DFT results

Ga2B2As3Sb in Cm was studied in PBEsol (remark: doubtful: differences from other cells or methods may come from unequal k-meshes, smearings or other settings), where its highest zone-centre vibration of the computed cell equals 610.4 cm⁻¹. SbNO in Cc, No. 9 was studied in HSE06+BSE, where its binding energy of the lowest direct exciton equals 0.786 eV and its energy of the lowest bright exciton equals 2.324 eV. Sr2Hf2ZrO8 in C2/m was studied in MACE-MPA-0 (machine-learned potential), where its shear modulus (Hill average) equals 41.94 GPa, its Young's modulus (Hill average) equals 110.8 GPa, its highest zone-centre vibration of the computed cell equals 604.9 cm⁻¹, its energy of mixing from Sr2Hf3O8 and Sr2Zr3O8 in the C2/m structure equals 1.485 meV/atom, its Poisson's ratio (Hill average) equals 0.321 and its longitudinal speed of sound in a polycrystal equals 5.087 km/s. Sb2AlAs3 in P-3m1, No. 164 was studied in MS1, where its energy of formation equals -0.03 eV per atom.